First-principles data

Formula & Symmetry & Theory & G-modulus [GPa] & Tensile modulus [GPa] \\
\hline
Rb7O3F & Cmcm & r2SCAN meta-GGA & 9 & 24 \\
CaY2O2 & I4/mmm & r2SCAN meta-GGA & 24 & 62 \\